| Compound | Case | Functional | Remark | Result |
|---|---|---|---|---|
| amorphous multicomponent oxide with In, Ga and Zn cations in a mole ratio of 5:1:6 | In atom (bonded to 6 O at 2.12 to 2.52 Å), pristine structure from quench run 1 | r2SCAN | such values missed their lab check, which had only other elements; a learned potential made the glass | quadrupole coupling C_Q of ¹¹⁵In -203 MHz; field-gradient asymmetry η 0.82 |
| w-Al$_{0.67}$Sc$_{0.33}$N with 12.5% Ge and 4.17% compensating vacancies on the cation sublattice | no applied stress, one SQS realization with cell contents Al$_{24}$Sc$_{16}$Ge$_6$N$_{48}$ | r2SCAN+rVV10 | not checked against measurements | lattice constant a 3.271 Å; lattice constant c 5.017 Å |
| amorphous multicomponent oxide with In, Ga and Zn cations in a mole ratio of 4:1:1 | In atom (bonded to 6 O; 3.97 Å from the defect) at an O vacancy holding two H (charge 0; as two H on metals; the missing O was bonded to 3 In and 1 Ga; nearest metals In at 2.2 Å, In at 2.2 Å, In at 2.2 Å, Ga at 2.3 Å and In at 3.1 Å) | LAK on r2SCAN geometries | such values missed their lab check, which had only other elements; a learned potential made the glass; the sign means little, as η is near 1 | quadrupole coupling C_Q of ¹¹⁵In 310 MHz |
| amorphous SiO$_2$ with one OH group per six Si atoms (Si$_{36}$O$_{75}$H$_6$ model) | one HF molecule, at one cell's limiting aperture, a ring window of 11 Si and 11 O atoms, centered 1.67 Å from the closest atom of the undeformed glass, nearest contact H–O 1.47 Å | transition-state theory on r2SCAN+rVV10 | not checked against measurements; the glass is a bond-switching model; may hold only below about 10^1 Pa; uncertain by an order of magnitude or more; a real film may be far more permeable | log10 of the permeability in mol/(m s Pa) (that cell's, dilute gas, 25 °C) -18.2 |
| cubic BN | phosphorus substitutional on boron (PB) | r2SCAN | - | Bader charge of the P atom (defect charge +2) 3.70 e; Bader charge of the P atom (defect charge +1) 3.09 e; Bader charge of the P atom (defect charge 0) 2.52 e |
| amorphous Al2O3 with 7.2 OH per nm² | reaction Mo(C6H6)2 → Mo(C6H6)* + C6H6 at a full inhibitor layer of acetylacetone (enol) (bound by Hacac + OH* → C5H7O2* + H2O; 3.6 per nm²), 1.11 nm² cell | HSE06-D3(BJ)//r2SCAN+rVV10 | not checked against measurements; a structure isn't fully relaxed; one patch of a glass that a learned potential made; the slab has a lower form | reaction energy (from the separated reactants to the adsorbed products) 0.81 eV; reaction energy (from the separated reactants to the separated products) 1.36 eV |
| the aqueous cleavage of the In-O bond of InF2(H2O)-OIn(OH)2(H2O) (a cluster model of In2O3) by HCl | 3 further explicit waters, etchant at 1 mol/L, its parts already together, a path on which the metal first binds the new group | r2SCAN-D4/SMD//B3LYP-D4 | this method missed its lab check; includes the metal's uptake of water; the metal may hold too few waters; forms with a further bridge, which can be much lower, were left out | Gibbs energy of the reactant complex relative to the separated reactants (25 °C) -118.5 kJ/mol; Gibbs energy of the first transition state relative to the separated reactants (In-Cl forms, 25 °C) -71.8 kJ/mol; Gibbs energy of the intermediate relative to the separated reactants (with the bond whole and a new group other than water on the metal, 25 °C) -128.1 kJ/mol; Gibbs energy of the second transition state relative to the separated reactants (In-O breaks, 25 °C) -80.9 kJ/mol; Gibbs energy of the product complex relative to the separated reactants (25 °C) -88.7 kJ/mol |
| substrate-free ZrO$_2$ film with a thickness of 6 cation layers, cut parallel to the (101) plane of the polar Pca21 crystal | c as polar axis, positive polar surface functionalized with OH⁻ and negative one with H⁺, areal density 1 per 37 Å² each | PBEsol on r2SCAN+rVV10 geometries | not checked against measurements; sensitive to the arrangement of H | vacuum level at the polarization's positive face minus that at its negative face -0.03 eV |
| a-SiO$_2$ slab with 4.1 surface OH per nm² | reaction O-H* + SiH3Me → O-SiH2Me* + H2 (SiH3Me = methylsilane), at a gas pressure of 10 Pa, in a 1.45 nm² simulation cell | transition-state theory on optB88-vdW//r2SCAN+rVV10 | r2SCAN+rVV10 missed its lab check on sticking probabilities; one patch of a glass that a learned potential made; the slab has a lower form | log10 of the net rate per site in s⁻¹, ignoring competing reactions (150 °C) -9.7; log10 of the net rate per site in s⁻¹, ignoring competing reactions (250 °C) -7.8; log10 of the net rate per site in s⁻¹, ignoring competing reactions (350 °C) -6.5; log10 of the net rate per site in s⁻¹, ignoring competing reactions (450 °C) -5.6 |
| EtCOOH adsorbed on Ir(111), with a quarter layer of O in fcc hollows (2×2) | adsorbed as the whole molecule, 0.98 per square nanometre | rev-vdW-DF2 | not checked against measurements; at best metastable, as a reacted form is lower in r2SCAN+rVV10 | adsorption energy (negative if bound) -1.09 eV |
| the gas-phase dissociative electron attachment e⁻ + CrO → Cr⁻ + O | - | B2GP-PLYP-D3(BJ)//ωB97X-D3(BJ) | not checked against measurements; spin-contaminated | thermochemical threshold energy at 0 K 3.49 eV |
| otherwise H-covered Al0.25Ga0.75N(0001) | reaction NH2* + H* → NH3(g) (recombinative desorption) at two neighbouring top atoms (Ga-NH2 and Ga-H), H on three top atoms in four, 1.04 nm² cell | transition-state theory on HSE06-D3(BJ)//r2SCAN+rVV10 | r2SCAN+rVV10 missed its lab check on barriers; one random arrangement of the alloy; the products lie above the transition state; the surface rearranged as it relaxed | log10 of the rate constant of crossing the barrier in s⁻¹ (700 °C) 5.4; log10 of the rate constant of crossing the barrier in s⁻¹ (900 °C) 6.9; log10 of the rate constant of crossing the barrier in s⁻¹ (1100 °C) 7.9 |